* germanium: CHGNet 0.3.0 (machine-learned potential) Vickers hardness (empirical estimate) 0.325 GPa, longitudinal speed of sound in a polycrystal 3.490 km/s, transverse speed of sound in a polycrystal 0.653 km/s, elastic Debye temperature 77.21 K [observed: Knoop hardness 780 kgf/mm², or 7.65 GPa (diamond, 300 K), longitudinal speed of sound 5.18 km/s (293 K), transverse speed of sound 3.1 km/s (293 K), Debye temperature 374 K]